First-principles data

Calculations on F-43m AlAs(110) on Pm-3m BaSnO3(100), fit 2 with r2SCAN+rVV10 with HSE06 band edges yield a valence band offset (AlAs relative to BaSnO3) of 2.58 eV and a conduction band offset (AlAs relative to BaSnO3) of 1.98 eV.
Calculations on ε-GaSe(0001)/YF3(101) with r2SCAN+rVV10 yield a W_sep of 0.282 J/m^2, a shortest nearest-neighbor distance across the interface of 2.90 Å and an interface dipole (ID) of -0.245 eV.
Calculations on rooseveltite (bismuth arsenate) with r²SCAN yield a magnetic moment per atom of 0.00 μB/atom.
Calculations on NbRu(110)/TiSi2(010) [Cmcm] with r2SCAN+rVV10 yield a W_sep of 4.92 J/m^2, a shortest nearest-neighbor distance across the interface of 2.38 Å and a contact potential difference Φ(NbRu) − Φ(TiSi2) of -0.779 eV.